DFT-HSE06 gives Ge4 Na1 O13 Pr3 [P-1] (remark: 4f levels left out) a theoretical band gap of 5.3 eV.